DFT results

When WMn₂Si (110) (space group Fm3̄m) (6.1 Å film) is calculated with r2SCAN, the net magnetization is 0.68 μB/atom. We ran r2SCAN on Cu₄Bi₄Hf₂O₈SeS₃ (space group Amm2) and found that its E_f is -1.57 eV atom⁻¹. We ran LDA on the (101) surface of HfCoGe2 (space group P4/nmm) (10.4 Å film) (remark: doubtful: it includes the strain energy of another functional's geometry) and found that its E_surf is 1.94 J/m^2. When phosphorus at the sulfur position (PS) (site 2 of 3) in Zr₂TiS₆ (space group P3̄m1) (1 in 24) is calculated with r2SCAN+D3(BJ)-ATM (remark: doubtful: the moment doesn't fit the electron count, so bands are partly filled on this k-mesh), the net spin magnetisation per cell is 0.555 μB and the maximum atom-resolved spin moment is 0.134 μB.